According to r2SCAN meta-GGA, orthorhombic Mo2Nb2SrK3O12 (#43) has a volume per atom of 13 Å3/atom. According to r2SCAN meta-GGA, cubic AgPd6Fe (#225) has a net magnetization of 0.7 μ_B/atom. According to r2SCAN meta-GGA, tetragonal RuTiSrNaO6 (#82) has a crystallographic density D_x of 5.13 g/cm^3 and a cohesive energy per atom of 5.51 eV atom⁻¹. At the r2SCAN meta-GGA level, hexagonal WSnSr2O6 (#193) shows a ΔH_f of -2.4 eV atom⁻¹. According to r2SCAN+U+rVV10, orthorhombic VMn2I6 (#58) has a ΔH_f of -0.8 eV atom⁻¹. At the DFT (PBEsol) level, tetragonal BeCuCo (#123) shows a bulk modulus K of 189 GPa. At the r2SCAN meta-GGA level, tetragonal CoFe4 (#139) shows a crystallographic density D_x of 8.12 g/cm^3, an E_hull (compound itself excluded from the hull) of -6 meV atom⁻¹, a cohesive energy per atom of 4.79 eV atom⁻¹ and a DOS at the Fermi level of 0.41 per eV per atom. According to r2SCAN+DMFT at 600 K with a fixed double counting, paramagnetic, Mn2Zn2C (P-3m1) (double counting: fixed, bands: r2scan, kelvin: 600) has a paramagnetic DMFT band gap of 0.0 eV, a maximum persistent local moment μ_loc (one Cartesian component, paramagnetic DMFT) of 1.33 Bohr magnetons and a max. local √⟨m_z²⟩ (DMFT) of 2.32 Bohr magnetons. At the r2SCAN meta-GGA level, trigonal MnZnCaN2 (#156) shows a volume per atom of 12 Å3/atom. At the r2SCAN meta-GGA level, VNiSb (I4/mmm) shows a net magnetization of 0.0 μ_B/atom. According to r2SCAN+rVV10, rhombohedral Bi2Sn3 (#166) has a crystallographic density D_x of 7.17 g/cm^3, an E_hull (compound itself excluded from the hull) of 48 meV atom⁻¹, a cohesive energy per atom of 3.05 eV atom⁻¹ and a DOS at the Fermi level of 0.09 per eV per atom. According to r2SCAN+rVV10, tetragonal Nb7Ta8CrS8 (#99) has a crystallographic density D_x of 9.80 g/cm^3, a cohesive energy per atom of 6.68 eV atom⁻¹ and a DOS at the Fermi level of 0.479 per eV per atom. At the r2SCAN meta-GGA level, the (106) surface of tetragonal CoFe3Lu2Si4 (#129) shows a work function φ of 4.1 eV. According to r2SCAN meta-GGA, orthorhombic Be2SiON2 (#26) has a calculated smallest direct band-gap energy E_g,dir of 6.34 eV. At the r2SCAN meta-GGA level, orthorhombic Fe6CoNi16Si7O40 (#44) shows a crystallographic density D_x of 5.35 g/cm^3, an E_hull (compound itself excluded from the hull) of 28 meV atom⁻¹ and a cohesive energy per atom of 5.44 eV atom⁻¹. At the HSE06 hybrid DFT level, orthorhombic Fe2CuCsSe3S (#44) shows a calculated smallest direct band-gap energy E_g,dir of 1.62 eV and a calculated energy gap including spin-orbit interaction of 1.28 eV.